{"compound": "Pb6HgTe7", "space_group": "I4/mmm", "method": "PBEsol", "remark": "without LO-TO splitting", "top zone-centre optical mode [1/cm]": 125}